Computed values

[optB88-vdW] ordered Rb₀.₅Li₂.₅Bi [P3m1, #156]: minimum optical phonon frequency ω_min at the Γ point (imaginary modes negative) = 20.84 cm^-1
[r2SCAN] LuNbS₄ [P2/c, #13]: minimum optical phonon frequency ω_min at the Γ point (imaginary modes negative) = 67.30 cm^-1